PBEsol+DMFT predicts that the (0 1 0) surface plane of Co₃Mo₂Si₄ in Imm2 (5.8 Å thick film) has a largest long-lived d-shell local moment in the paramagnetic state of 0.211 Bohr magnetons, a max. instantaneous d moment of 1.838 Bohr magnetons and a mass enhancement factor of 1.205.
PBEsol+DMFT gives the (0 1 0) surface plane of Rh₅VTi₆ in Cmmm (6.4 Å thick film) a largest long-lived d-shell local moment in the paramagnetic state of 0.676 Bohr magnetons, a max. instantaneous d moment of 1.975 Bohr magnetons and a mass enhancement factor of 1.319.
PBEsol+DMFT gives the (1 1 0) surface plane of BiNiO₄ in I4₁md (7.1 Å thick film) a largest long-lived d-shell local moment in the paramagnetic state of 0.934 Bohr magnetons and a max. instantaneous d moment of 1.398 Bohr magnetons.
PBEsol+DMFT predicts that AlFeLa₂O₆ in I4/m (remark: not the ground state) has a largest long-lived d-shell local moment in the paramagnetic state of 4.672 Bohr magnetons and a max. instantaneous d moment of 4.702 Bohr magnetons.
PBEsol+DMFT predicts that a neutral vacant Si site (5-fold site) in NiMgSi₃ in I4mm (25-atom supercell) has a largest long-lived d-shell local moment in the paramagnetic state of 0.020 Bohr magnetons and a max. instantaneous d moment of 0.930 Bohr magnetons.
PBEsol+DMFT predicts that FeAuSb4 in P21/c has a largest long-lived d-shell local moment in the paramagnetic state of 0.348 Bohr magnetons and a max. instantaneous d moment of 1.707 Bohr magnetons.
PBEsol+DMFT predicts that Hf on the Zr site in Pt₉FeZr₂ in P4/mmm (on 1 of 4 sublattice sites) (remark: not the ground state) has a largest long-lived d-shell local moment in the paramagnetic state of 3.061 Bohr magnetons and a max. instantaneous d moment of 3.165 Bohr magnetons.
PBEsol+DMFT predicts that Al₂CuPtRu₂ in P4/mmm has a largest long-lived d-shell local moment in the paramagnetic state of 0.223 Bohr magnetons, a max. instantaneous d moment of 1.466 Bohr magnetons and a mass enhancement factor of 1.249.
PBEsol+DMFT predicts that P substituting for N (site 4 of 6) in TiTa3W2N6 in P3m1 (5.56% P) has a largest long-lived d-shell local moment in the paramagnetic state of 0.216 Bohr magnetons and a max. instantaneous d moment of 1.393 Bohr magnetons.
PBEsol+DMFT predicts that the (010) surface of Mn2Fe3Pd in C2/m (3.5 Å film) has a largest long-lived d-shell local moment in the paramagnetic state of 3.765 Bohr magnetons and a max. instantaneous d moment of 3.868 Bohr magnetons.
PBEsol+DMFT gives a neutral vacant Nb site in Heusler AlCo₂Nb (32-atom supercell) a largest long-lived d-shell local moment in the paramagnetic state of 0.547 Bohr magnetons and a max. instantaneous d moment of 1.705 Bohr magnetons.
PBEsol+DMFT predicts that MnZnCa₃O₆ in R3̄c (remark: not the ground state) has a largest long-lived d-shell local moment in the paramagnetic state of 2.942 Bohr magnetons and a max. instantaneous d moment of 3.145 Bohr magnetons.
PBEsol+DMFT predicts that Pb₄Ni₃La₄ in R3 has a largest long-lived d-shell local moment in the paramagnetic state of 0.070 Bohr magnetons and a max. instantaneous d moment of 1.010 Bohr magnetons.
PBEsol+DMFT predicts that the (11-20) surface of Hf2ZrTiN4 in R-3m (4.7 Å film) has a largest long-lived d-shell local moment in the paramagnetic state of 0.147 Bohr magnetons, a max. instantaneous d moment of 1.447 Bohr magnetons and a mass enhancement factor of 1.048.
PBEsol+DMFT gives Zr3Ti2O5 in C2/m a largest long-lived d-shell local moment in the paramagnetic state of 0.212 Bohr magnetons, a max. instantaneous d moment of 1.463 Bohr magnetons and a mass enhancement factor of 1.263.
PBEsol+DMFT predicts that FeCu₂SiSe₄ in Fmm2 (remark: not the ground state) has a largest long-lived d-shell local moment in the paramagnetic state of 3.827 Bohr magnetons and a max. instantaneous d moment of 3.859 Bohr magnetons.
PBEsol+DMFT predicts that Cl on the O site (site 1 of 5) in TiAlScO₅ in Cmc2₁ (on 1 of 30 sublattice sites) has a largest long-lived d-shell local moment in the paramagnetic state of 0.946 Bohr magnetons and a max. instantaneous d moment of 1.374 Bohr magnetons.
PBEsol+DMFT gives a neutral I interstitial in BaFeO6I in P312 (27-atom cell) (remark: not the ground state) a largest long-lived d-shell local moment in the paramagnetic state of 4.711 Bohr magnetons and a max. instantaneous d moment of 4.739 Bohr magnetons.
PBEsol+DMFT predicts that a neutral Ni vacancy (site 2 of 5) in NbNi14Zn in P4/mmm (32-atom cell) has a largest long-lived d-shell local moment in the paramagnetic state of 0.332 Bohr magnetons and a max. instantaneous d moment of 1.746 Bohr magnetons.
PBEsol+DMFT predicts that Ba2TiRuO6 in Cmmm has a largest long-lived d-shell local moment in the paramagnetic state of 0.980 Bohr magnetons and a max. instantaneous d moment of 1.773 Bohr magnetons.
PBEsol+DMFT predicts that CoFe₁₄Ge in Cmmm has a largest long-lived d-shell local moment in the paramagnetic state of 1.948 Bohr magnetons and a max. instantaneous d moment of 2.406 Bohr magnetons.
PBEsol+DMFT gives the (1 1 0) surface plane of VNiO₄ in C2/c (4.5 Å thick film) a largest long-lived d-shell local moment in the paramagnetic state of 0.921 Bohr magnetons and a max. instantaneous d moment of 1.434 Bohr magnetons.
PBEsol+DMFT predicts that a neutral vacant Ti site (site 3 of 3) in CrTi₃Zr₂N₆ in Amm2 (24-atom supercell) has a largest long-lived d-shell local moment in the paramagnetic state of 2.432 Bohr magnetons and a max. instantaneous d moment of 2.851 Bohr magnetons.
PBEsol+DMFT gives Sc5Cu5O13 in P1 a largest long-lived d-shell local moment in the paramagnetic state of 0.772 Bohr magnetons and a max. instantaneous d moment of 0.946 Bohr magnetons.